Simulation summary

| Compound | Space group | Case | Theory | Remark | Electron affinity [eV] |
|---|---|---|---|---|---|
| ordered In₀.₄Al₀.₆P (11-20) surface | R3m | 8.0 Å thick | revTPSS | - | 4.11 |
| NaN₃ (sodium azide) | R-3m | (10-10) slab, 10.5 Å thick | HSE06 hybrid DFT | - | 2.21 |
| CdAg₂SiTe₄ (100) surface | I-42m | 12.5 Å thick | GGA-PBEsol | - | 4.61 |
| Ge₅S₂Se₂Te (010) surface | Cm | 7.8 Å thick | rev-vdW-DF2 | - | 3.92 |
| Ta₃TeI₇ | P6₃mc | free-standing 2D crystal, thickness of 2 layers | MGGAC | doubtful | 5.49 |
| AlGaB₂P₄ (010) surface | Cm | 3.5 Å thick | BEEF-vdW | - | 4.32 |
| Pt₂HfS₃Se₃ | - | free-standing 2D crystal | r2SCAN meta-GGA | doubtful | 4.93 |
| SnTiHfS₆ | - | neutral missing S atom (site 1 of 2) in a sheet, 36-atom supercell | HISS+SOC | - | 5.37 |
| CaGeSeO₆ (11-20) surface | P312 | 9.8 Å thick | GGA-PBEsol | - | 5.18 |
| BeCN₂ | - | (100)-oriented film, thickness ≈ 9 Å, indices referred to the ordered cell, Si substituted for the outermost C | r2SCAN meta-GGA | - | 4.48 |
| LaOAt | P4/nmm | free-standing 2D crystal, thickness of 2 layers | LAK | - | 2.53 |
| Sn₂VTiS₈ | P2/m | free-standing 2D crystal, thickness of 2 layers | HSE06+D3(BJ) | doubtful | 5.97 |
| ordered Ga₀.₅Al₀.₅Bi (11-20) surface | R3m | 11.2 Å thick | HISS | - | 4.00 |
| RuFrF₆ (11-20) surface | R-3m | 4.1 Å thick | r2SCAN meta-GGA | - | 5.88 |
| Cu2CdSiS2Se2 | Fmm2 | (110) surface, 5.5 Å film | HISS | - | 4.56 |
| Ba3Lu2O6 | I4/mmm | (101) surface, 8.4 Å film | HISS+SOC | - | 1.05 |
| Sr₂Zn₂GeSn (11-20) surface | P-6m2 | 8.9 Å thick | r2SCAN+rVV10 | - | 3.22 |
| PdCs₂H₂ (001) surface | Pnnm | 16.3 Å thick | HSE06 hybrid DFT | - | 0.95 |
| AsP₃ | - | Se-for-As substitution in a sheet, 1 in every 12 substituted | HSE12s | doubtful | 4.36 |
| In3Al2NP4 | Cm | (010) surface, 7.8 Å film | GGA-PBEsol | - | 4.05 |
| V₂Se₃ (010) surface | Cm | 10.3 Å thick | r2SCAN meta-GGA | doubtful | 5.15 |
| Ca₂BN₂Cl (001) surface | Pnma | 13.4 Å thick | GGA-PBEsol | - | 2.75 |
| perovskite sodium iron trifluoride (001) surface | - | 8.1 Å thick | HSE06 hybrid DFT | - | 2.06 |
| Sc₂Te₃ (scandium sesquitelluride) | P2₁/m | (010) slab, 8.1 Å thick | WC | - | 4.39 |